First-principles data

- Ir(111) surface with a 1/4 ML (2×2) oxygen overlayer in fcc hollow sites, surface Ir atom (bonded to 9 Ir, and to N of the adsorbate; 1.3 Å below the adsorbate-free surface's top heavy atom) beside intact adsorbed pyrrole, surface coverage 0.98 nm⁻²: PBEsol ΔSCF on r2SCAN+rVV10 geometries (remark: its lab check passed, but had no case like this; a bond of the surface opens) binding energy of the Ir 4f7/2 photoemission line (zero at the Fermi level, calibrated using one measured line) 60.83 eV, Ir 4f7/2 CLS relative to the substrate component 0.02 eV